Calculated properties

crystal & space group & case & theory & remark & result \\
\hline
PbTiTaO6 & P-31c & - & r²SCAN & - & states at Fermi level with spin-orbit coupling 0.40 per eV per atom \\
Rb$_3$LiNp$_3$S$_8$ (rubidium lithium neptunium sulfide) & No. 166 & - & r²SCAN+rVV10 & - & electron density of states mass 6.2 m_e; effective density of conduction states at 300 K 3.9e+20 per cm³; distance to the next conduction band of its spin 0.06 eV; hole mass 8.1 m_e; hole density of states mass 6.0 m_e; effective density of valence states at 300 K 3.7e+20 per cm³ \\
La$_2$MoC$_2$ (lanthanum molybdenum carbide) & No. 136 & - & r²SCAN & - & states at the Fermi level per eV per atom of its element (La 5d) 0.42; states at the Fermi level per eV per atom of its element (La 4f) 0.10; states at the Fermi level per eV per atom of its element (Mo 4d) 0.84; states at the Fermi level per eV per atom of its element (C 2p) 0.16 \\
La4Sb2O & I4/mmm & 121Sb Mössbauer spectrum & r²SCAN+rVV10 & - & isomer shift against InSb (Sb) 1.52 mm/s; quadrupole coupling (Sb) 1.59 mm/s; field gradient Vzz (Sb) -3.62 ×10²¹ V/m²; field gradient's asymmetry (Sb) 0.00 \\
Ca$_2$MgMoO$_6$ (calcium magnesium molybdenum oxide) & No. 14 & - & r²SCAN & - & electron density of states mass 2.1 m_e; effective density of conduction states at 300 K 7.4e+19 per cm³; distance to the next conduction band 0.00 eV; hole mass 11 m_e; hole density of states mass 16 m_e; effective density of valence states at 300 K 1.5e+21 per cm³ \\
Y$_2$NiIn$_3$ intermetallic & No. 25 & - & r²SCAN & - & volume 23.3 Å³/atom \\
Tl$_2$Cr$_2$VSe$_6$ (thallium chromium vanadium selenide) & No. 12 & - & r²SCAN & - & mean Bader basin volume (Tl) 29.7 Å³; mean Bader basin volume (Cr) 10.8 Å³; mean Bader basin volume (V) 10.5 Å³; mean Bader basin volume (Se) 28.9 Å³ \\
TiFeIrZn intermetallic & No. 119 & - & r²SCAN & - & net magnetic moment 0.00 μB/atom \\
Mg$_2$Rh$_3$Ga intermetallic & No. 65 & - & r²SCAN & - & width of hyperbolic range 0.00 eV; mean interband ε2 from 800 to 2500 nm 20 \\
Y$_2$Sc$_3$Sn$_2$ intermetallic & No. 12 & - & r²SCAN & - & volume 26.8 Å³/atom \\
CrLi$_4$O$_{12}$Te$_2$V & No. 1 & - & r²SCAN & - & hole mass (at 27° from [1−11]) 2.9 m_e; hole mass (at 20° from the normal to the ac plane) 5.8 m_e; hole mass (at 6° from [10−1]) 7.8 m_e \\
LiCdBO3 & P-6 & - & r²SCAN shifted to the HSE06 gap & - & onset of direct absorption at 1 per μm 4.99 eV; calculated onset above band gap 1.10 eV; onset of direct absorption at 10 per μm 5.98 eV; direct absorption at 589 nm 0.00 per μm; efficiency of an ideal solar cell 0.5 μm thick by direct absorption 0.0 % \\
CaZn8 & I4/mmm & - & r²SCAN & - & states at the Fermi level per eV per atom of its element (Ca 3d) 0.53; states at the Fermi level per eV per atom of its element (Zn 3d) 0.006 \\
C21H14NOP & P21 & - & r²SCAN+SOC & - & r2SCAN gap with the coupling 2.43 eV \\
C$_{12}$H$_{23}$N$_2$P & No. 36 & - & r²SCAN+rVV10 & - & distance to the next valence band 0.00 eV \\
Ag$_2$GeTe$_4$ & No. 121 & - & r²SCAN+rVV10 & - & interband ε2 (0.5 eV) 38; interband ε2 (0.75 eV) 21; interband ε2 (1 eV) 17; interband ε2 (1.25 eV) 9.4; interband ε2 (1.5 eV) 8.4; interband ε2 (2 eV) 5.3 \\
CaIn$_2$Se$_4$ (calcium indium selenide) & No. 63 & - & HSE06 & - & calculated least direct gap 1.09 eV; calculated band gap with spin-orbit coupling 0.81 eV \\
Ti$_2$MoPd intermetallic & No. 123 & - & r²SCAN & metallic, and in good metals electrons carry most of the heat & electronic thermal conductivity by Wiedemann Franz at 300 K 35 W/(m K); bulk over shear modulus 3.52; longitudinal sound speed 5.49 km/s; transverse sound speed 2.49 km/s; mean sound speed 2.81 km/s; Debye temperature 335 K; minimum lattice thermal conductivity 0.93 W/(m K) \\
K3PaGe2Se6 & C2/m & - & r²SCAN+rVV10 & - & volume 27.9 Å³/atom \\
Sc$_2$ZrN$_2$ (scandium zirconium nitride) & No. 166 & - & r²SCAN & - & interband ε2 (3 eV) 6.1; interband ε2 (5 eV) 5.0 \\
Cs$_2$AgNbO$_4$ (cesium silver niobium oxide) & No. 82 & - & r²SCAN & - & energy above hull 58 meV/atom; cohesive energy 4.77 eV/atom; density 5.15 g/cm³ \\
Ba$_3$Au$_2$Zn intermetallic & No. 62 & - & r²SCAN & - & plasma frequency 1.88 eV; rms Fermi velocity 2.72 ×10⁵ m/s; resistivity times mean free path 41.8 ×10⁻¹⁶ Ω m²; lowest plasma frequency 1.42 eV; highest plasma frequency 2.50 eV; resistivity times mean free path along best axis 27.4 ×10⁻¹⁶ Ω m² \\
Ni$_{10}$SnP$_3$ (nickel tin phosphide) & No. 164 & - & r²SCAN & - & states at the Fermi level per eV per atom of its element (Ni 3d) 0.32; states at the Fermi level per eV per atom of its element (Sn 5s) 0.032; states at the Fermi level per eV per atom of its element (Sn 5p) 0.32; states at the Fermi level per eV per atom of its element (P 3p) 0.17 \\
Zr6B2CS3 & C2/m & - & r²SCAN & - & volume 16.2 Å³/atom \\
ScIr4CuGa2 & P4/mmm & - & r²SCAN & - & states at the Fermi level 0.30 per eV per atom \\
monoclinic NaRhF6 & C2/m & - & r²SCAN & - & net magnetic moment 0.25 μB/atom \\
BaZnCl$_4$ (barium zinc chloride) & No. 52 & - & r²SCAN+rVV10 & - & mean Bader charge (Ba) 1.63 e; mean Bader charge (Zn) 1.18 e; mean Bader charge (Cl) -0.70 e \\
RbGe2SbCl8 & P-1 & - & r²SCAN+rVV10 & - & nearest neighbours (Ge–Cl) 2.25 Å; nearest neighbours (Sb–Cl) 2.60 Å; nearest neighbours (Rb–Cl) 3.25 Å \\
Cs2CdU3O12 & R-3m & - & r²SCAN & - & nearest neighbours (U–O) 1.91 Å; nearest neighbours (Cd–O) 2.27 Å; nearest neighbours (Cs–O) 3.39 Å \\
Al$_4$As$_3$Sb & No. 215 & - & r²SCAN+rVV10 & - & mean Bader charge (Al) 2.02 e; mean Bader charge (Sb) -1.92 e; mean Bader charge (As) -2.05 e \\
CsSc3(SeO3)2F6 & P-3m1 & - & r²SCAN shifted to the HSE06 gap & - & onset of direct absorption at 1 per μm 6.12 eV; calculated onset above band gap 0.07 eV; onset of direct absorption at 10 per μm 6.31 eV; direct absorption at 589 nm 0.00 per μm; efficiency of an ideal solar cell 0.5 μm thick by direct absorption 0.0 % \\
CuIn$_2$Se$_4$ (copper indium selenide) & No. 82 & - & r²SCAN+rVV10 & - & shear modulus 13.8 GPa; Young's modulus 37.1 GPa; Poisson ratio 0.34; density 5.61 g/cm³; hydrostatic bulk modulus 38.8 GPa; universal anisotropy index 1.1 \\